one Ar atom on free-standing monolayer h-BN with a triangular 16-atom hole (ten B and six N) whose 12 rim atoms are replaced by O, the relaxed defect's two sides differ, and one is called the upper, in its physisorption well on the upper side
functional: HSE06-D3(BJ) on r2SCAN+rVV10 geometries
computed gap between the highest occupied and lowest unoccupied states at Γ for a sheet supercell of 112 atoms: 6.04 eV

one Ne atom on free-standing monolayer 1H-WS2 with a vacancy of one W and three of its S neighbours (cut from the upper face), in its physisorption well on the way out below
functional: HSE06-D3(BJ) on r2SCAN+rVV10 geometries
remark: the defect has reconstructed, with an atom moved to another site
computed gap between the highest occupied and lowest unoccupied states at Γ for a sheet supercell of 77 atoms: 1.39 eV

one Ar atom on free-standing monolayer 1H-MoS2 with a vacancy of one Mo and three of its S neighbours (cut from the upper face), at the transition state for passing through
functional: r2SCAN+rVV10
remark: the defect has reconstructed, with an atom moved to another site
computed gap between the highest occupied and lowest unoccupied states at Γ for a sheet supercell of 77 atoms: 0.69 eV

one Se atom on free-standing monolayer h-BN with a single-ring six-atom nanopore, where it lands
functional: HSE06-D3(BJ) on r2SCAN+rVV10 geometries
computed gap between the highest occupied and lowest unoccupied states at Γ for a sheet supercell of 66 atoms: 3.22 eV

one S atom on free-standing monolayer h-BN with a Stone-Wales defect, the relaxed defect's two sides differ, and one is called the upper, at its deepest site
functional: r2SCAN+rVV10
remark: bonds of the sheet break open; new bonds form within the sheet; the atom heals the defect
computed gap between the highest occupied and lowest unoccupied states at Γ for a sheet supercell of 72 atoms: 3.48 eV

free-standing 1H-WS₂ monolayer with one top-face S monovacancy and a single B atom on the sheet, at the transition state for passing through
functional: r2SCAN+rVV10
remark: bonds of the sheet break open
computed gap between the highest occupied and lowest unoccupied states at Γ for a sheet supercell of 80 atoms: 0.68 eV

individual O atom on a defect-free, free-standing trigonal prismatic (1H) WSe₂ monolayer, where it lands
functional: HSE06-D3(BJ) on r2SCAN+rVV10 geometries
computed gap between the highest occupied and lowest unoccupied states at Γ for a sheet supercell of 81 atoms: 2.00 eV